DFT results

HSE06 on r2SCAN geometries run on a-GaZnO (Ga:Zn = 5:1), Ga atom (bonded to 3 O and 1 H; to 4 O without the defect; 1.65 Å from the defect) at an O vacancy holding one H (charge +1; as H on metal; the missing O was bonded to 3 Ga and 1 Zn; nearest metals Ga at 1.7 Å, Ga at 2.1 Å, Ga at 2.3 Å, Zn at 2.8 Å and Ga at 3.5 Å) (remark: such values missed their lab check; a learned potential made the glass; the sign means little, as η is near 1) finished: ⁷¹Ga quadrupolar coupling constant C_Q = 38.6 MHz